We ran evGW@r2SCAN on K2GeCl6 (space group I4/m) and found that its calculated band gap E_g is 5.68 eV. We ran DFT (LDA) on AsSeBr (space group P21/m) and found that its volume is 24.6 A^3/atom. When calcium bismuth bromide (Ca2BiBr) (space group R-3m) (+2% uniaxial deformation along [0001]) is calculated with r2SCAN+SOC, the volume is 33.3 A^3/atom. When the Sc-Zn-Ga compound Sc3Zn2Ga (space group P-3m1) ((0001) plane strained biaxially by +1.6%) is calculated with HSEsol+SOC, the volume is 18.7 A^3/atom. We ran DFT-HSE06 on the Y-Pd-Cu compound YPdCu4 (space group R3m) (in the YPdAu4 lattice) and found that its electronic DOS in a window of about ±0.2 eV centered on the Fermi energy is 0.420 states/eV per atom. When Zr8AgAuIn2 (space group C2/m) (+2% biaxial strain in the (001) plane) is calculated with DFT-PBEsol (remark: doubtful), the strain energy is 6.744 meV per atom. We ran DFT-HSE06 on the La-Mg-Ni-Ga compound LaMgNi2Ga2 (space group P-3m1) and found that its wavenumber of the lowest-lying optical phonon at the Brillouin zone centre (negative if imaginary) is 97.99 cm⁻¹. We ran DFT (LDA) on magnesium yttrium carbide (MgY3C) (space group Pm-3m) (remark: without LO-TO splitting) and found that its maximum zone-center phonon frequency (no LO-TO splitting) is 246 cm⁻¹. When ordered Mo0.5W0.5S3 (space group C2/m) is calculated with PBEsol+DMFT, the maximum PM-phase persistent d-shell moment is 0.378 μB, the largest instantaneous d-shell magnetic moment is 1.807 μB and the quasiparticle mass renormalisation is 1.140. When indium gallium aluminum phosphide (In2Ga4AlP7) (space group Imm2) is calculated with DFT-r2SCAN (remark: without LO-TO splitting), the maximum zone-center phonon frequency (no LO-TO splitting) is 452 cm⁻¹. When cadmium indium gallium oxide (Cd2InGa3O8) (space group R-3m) is calculated with DFT-r2SCAN (remark: doubtful: two programs disagree under PBEsol), the harmonic mean of the directional hole effective masses is 2.611 m0. We ran DFT-HSE06 on Mg3Cd3S4Se2 (space group P4mm) and found that its calculated smallest direct gap is 2.127 eV. We ran DFT-PBEsol on copper nickel zirconium oxide (Cu2NiZrO4) (space group P2/m) (remark: doubtful) and found that its electron effective mass m* is 1.18 m0. When Sn2Ge2RuP4 (space group P1) is calculated with DFT-PBEsol, the harmonic mean of the directional hole effective masses is 1.288 m0, the Hill-averaged shear modulus G_H is 61.31 GPa, the Young's modulus (Voigt–Reuss–Hill average) is 152.5 GPa, the frequency of the highest optical mode at Γ in the computed cell is 384.5 cm⁻¹, the enthalpy of mixing ΔH_mix from the P1 end members Ge4RuP4 and Sn4RuP4 is 33.39 meV per atom and the ν_VRH is 0.244. When HfV3Si2C6 (space group P3m1) is calculated with DFT-PBEsol, the formation energy is 0.09 eV atom⁻¹. We ran MS1 on Pb4SSe2Te (space group R3m) ((11-20) plane strained biaxially by +3%) and found that its calculated band gap E_g is 0.67 eV.